DFT results

When HfIn₂ (I4₁/amd) is calculated with SevenNet-l3i5 (machine-learned potential) (remark: without LO-TO splitting), the highest Γ-point phonon frequency is 130 cm⁻¹. When a neutral H interstitial (Hᵢ) in Na₂NiO₄Pb (P2/m) (32-atom cell) is calculated with DFT-LDA, the total magnetization of the cell is 8.922 μB and the largest single-site spin moment (m_max) is 1.518 μB.